Calculations on the (1 3 1) facet of Fe-Ir compound FeIr5 in Cmmm with r²SCAN (remark: on (131), next to Ir) yield a dissociation barrier of adsorbed H2O (r2SCAN) of 0.73 eV, a dissociative adsorption barrier of gas-phase H2O (r2SCAN) of 0.21 eV, an adsorption energy ΔE_ads of H2O dissociated into neighboring fragments, calculated with r2SCAN of -0.26 eV and a r2SCAN TS energy for H2O dissociation relative to the gas-phase molecule and clean surface of 0.208 eV. Calculations on calcium silver magnesium selenide (Ca7Ag16MgSe16) in P-3m1 with r²SCANh yield a volume of 22.9 Å³/atom. With r²SCAN, we obtain for ι-Ce7O12 (remark: the magnetic order is undecided) a maximum atomic magnetic moment μ_max of 0.58 Bohr magnetons, a magnetic polarization J of 0.16 T, a Fermi-level spin polarization magnitude of 100 % and a magnetic energy difference ΔE = E_other − E_FM (lowest-energy other order) of 4 meV per magnetic atom. Calculations on hafnium digermanide (HfGe2) in Cmcm with r²SCAN yield an incompressibility of 121 GPa.